Simulation summary

Calculations on Hf3GeO8 (I-42m) with r2SCAN meta-GGA yield a mass density of 9.43 g/cc, an energy above the lowest-energy combination of other phases of 12 meV/atom and a cohesive energy of 7.11 eV atom⁻¹. With r2SCAN meta-GGA, we obtain for Mn4FeGe3 (P-31m) a mass density of 7.39 g/cc, an energy above the lowest-energy combination of other phases of -6 meV/atom, a cohesive energy of 3.83 eV atom⁻¹ and a DOS at the Fermi level of 0.38 per eV per atom. Calculations on NiAgBi2 (#164) with r2SCAN meta-GGA yield a mass density of 10.75 g/cc, an energy above the lowest-energy combination of other phases of 46 meV/atom, a cohesive energy of 2.98 eV atom⁻¹ and a DOS at the Fermi level of 0.36 per eV per atom. Calculations on ScAlCO (#166) with r2SCAN meta-GGA yield a mass density of 3.58 g/cc, an energy above the lowest-energy combination of other phases of 15 meV/atom and a cohesive energy of 6.43 eV atom⁻¹. With r2SCAN meta-GGA, we obtain for ScV2Ga4 (#139) a mass density of 6.45 g/cc, an energy above the lowest-energy combination of other phases of -66 meV/atom, a cohesive energy of 4.04 eV atom⁻¹ and a DOS at the Fermi level of 0.42 per eV per atom. Calculations on D019 Ti3In (#194) with r2SCAN meta-GGA yield a mass density of 5.97 g/cc, an energy above the lowest-energy combination of other phases of 20 meV/atom and a cohesive energy of 4.29 eV atom⁻¹. Calculations on graphite (carbon) (#194) with r2SCAN+rVV10 yield a mass density of 2.29 g/cc, an energy above the lowest-energy combination of other phases of 0 meV/atom, a cohesive energy of 7.71 eV atom⁻¹ and a DOS at the Fermi level of 0.00 per eV per atom. In the lab, it shows a density of 2.2 g/cm³ (pyrolytic graphite, 298 K) and a cohesive energy of 7.4 eV per atom (graphite, approximate value). With r2SCAN meta-GGA, we obtain for strontium pyroniobate (Sr2Nb2O7) (#227) a mass density of 5.20 g/cc, an energy above the lowest-energy combination of other phases of 75 meV/atom and a cohesive energy of 6.43 eV atom⁻¹. Measurements on Sr2Nb2O7 (Cmc21) find a density of 5.1 g/cm³ (X-ray density). With r2SCAN meta-GGA, we obtain for Mn5Ge3 (P63/mcm) a mass density of 7.30 g/cc, an energy above the lowest-energy combination of other phases of -32 meV/atom, a cohesive energy of 3.67 eV atom⁻¹ and a DOS at the Fermi level of 0.41 per eV per atom. Calculations on HfCuSi2 (#129) with r2SCAN meta-GGA yield a mass density of 8.22 g/cc, an energy above the lowest-energy combination of other phases of 8 meV/atom, a cohesive energy of 5.37 eV atom⁻¹ and a DOS at the Fermi level of 0.34 per eV per atom. With r2SCAN meta-GGA, we obtain for Sc3AlO6 (R3) a mass density of 3.97 g/cc, an energy above the lowest-energy combination of other phases of 69 meV/atom and a cohesive energy of 6.92 eV atom⁻¹. Calculations on B2 calcia with r2SCAN+rVV10 yield a mass density of 3.85 g/cc, an energy above the lowest-energy combination of other phases of 461 meV/atom and a cohesive energy of 5.35 eV atom⁻¹. When CaO (Fm-3m) is measured, the cohesive energy is 254 kcal/mol (six-coordinate structure). When CaO (cubic, Fm-3m) is measured, the density is 3300 kg/m³ (293 K). Calculations on TiNb2C2 (#166) with r2SCAN meta-GGA yield a mass density of 6.83 g/cc, an energy above the lowest-energy combination of other phases of -14 meV/atom, a cohesive energy of 7.32 eV atom⁻¹ and a DOS at the Fermi level of 0.23 per eV per atom. Calculations on V2AlC MAX phase (P63/mmc) with r2SCAN meta-GGA yield a mass density of 4.95 g/cc, an energy above the lowest-energy combination of other phases of -43 meV/atom, a cohesive energy of 5.73 eV atom⁻¹ and a DOS at the Fermi level of 0.59 per eV per atom. When it is measured, the density is 4.81 g/cm³ (polycrystal). With r2SCAN meta-GGA, we obtain for KBaHg6 (#38) a mass density of 9.53 g/cc, an energy above the lowest-energy combination of other phases of 14 meV/atom, a cohesive energy of 1.08 eV atom⁻¹ and a DOS at the Fermi level of 0.50 per eV per atom. Calculations on wurtzite indium(III) antimonide (#186) with r2SCAN meta-GGA yield a mass density of 5.58 g/cc, an energy above the lowest-energy combination of other phases of 10 meV/atom and a cohesive energy of 2.71 eV atom⁻¹. Measurements on InSb (cubic -43m, F-43m) find a density of 5770 kg/m³. Measurements on InSb (zincblende, F-43m) find a cohesive energy of 2.8 eV per atom. Calculations on Mg2CdO3 (#164) with r2SCAN meta-GGA yield a mass density of 5.49 g/cc, an energy above the lowest-energy combination of other phases of 53 meV/atom and a cohesive energy of 4.52 eV atom⁻¹. With r2SCAN meta-GGA, we obtain for Mn3CoSi4 (R3) a mass density of 6.07 g/cc, an energy above the lowest-energy combination of other phases of 44 meV/atom, a cohesive energy of 4.47 eV atom⁻¹ and a DOS at the Fermi level of 0.37 per eV per atom. With r2SCAN meta-GGA, we obtain for SrZn2O3 (#71) a mass density of 5.99 g/cc, an energy above the lowest-energy combination of other phases of 33 meV/atom and a cohesive energy of 4.27 eV atom⁻¹. With r2SCAN meta-GGA, we obtain for MgHgSe2 (Pmn21) a mass density of 5.71 g/cc, an energy above the lowest-energy combination of other phases of 16 meV/atom and a cohesive energy of 2.66 eV atom⁻¹. With r2SCAN meta-GGA, we obtain for Y2CuAl3 (#166) a mass density of 4.63 g/cc, an energy above the lowest-energy combination of other phases of 25 meV/atom, a cohesive energy of 4.33 eV atom⁻¹ and a DOS at the Fermi level of 0.59 per eV per atom. With r2SCAN meta-GGA, we obtain for Ni2Pd13 (P-1) a mass density of 11.43 g/cc, an energy above the lowest-energy combination of other phases of 12 meV/atom, a cohesive energy of 4.17 eV atom⁻¹ and a DOS at the Fermi level of 1.05 per eV per atom. Calculations on full-Heusler Co2FeSi with r2SCAN meta-GGA yield a mass density of 7.63 g/cc, an energy above the lowest-energy combination of other phases of -43 meV/atom, a cohesive energy of 5.11 eV atom⁻¹ and a DOS at the Fermi level of 0.17 per eV per atom. With r2SCAN meta-GGA, we obtain for Hf2TcIn (Fm-3m) a mass density of 12.30 g/cc, an energy above the lowest-energy combination of other phases of 185 meV/atom, a cohesive energy of 5.62 eV atom⁻¹ and a DOS at the Fermi level of 0.43 per eV per atom.